With r²SCAN+rVV10, we obtain for Rb4GaBr7 (space group C2) a mean atomic volume of 37 Å^3/atom.
Calculations on BaPdInSn2 (space group #107) with r2SCAN yield a mean atomic volume of 27 Å^3/atom.
Calculations on BaScAs (space group #129) with r²SCAN+rVV10 yield a mean atomic volume of 33 Å^3/atom.
Calculations on NbZnGa2 (space group #123) with r2SCAN yield a mean atomic volume of 15 Å^3/atom.
With r2SCAN, we obtain for NaBa2Ag2 (space group #127) a mean atomic volume of 36 Å^3/atom.
Calculations on Ba6RhAu2O (space group #14) with r2SCAN yield a mean atomic volume of 34 Å^3/atom.
Calculations on Pd2AuZn (space group #139) with r2SCAN yield a mean atomic volume of 15 Å^3/atom.
With r2SCAN, we obtain for SrMg3Zn3 (space group #176) a mean atomic volume of 22 Å^3/atom.